First-principles data

Crystal  Case  Method  Remark  Transition level above valence band of amorphous Al2O3 (0/-1) [eV]
an O vacancy with added H near the interface of amorphous Al2O3 on amorphous SiO2  0.6 Å into the amorphous Al2O3 from interface 1  hybrid DFT (HSE06)  one site in one model; a metastable level; includes a wider rearrangement of the stack; this method missed its lab check  3.73